DFT results

| Formula | Symmetry | Theory | Theoretical direct band gap [eV] |
|---|---|---|---|
| tetragonal Hf2TiO6 | #136 | r2SCAN | 3.072 |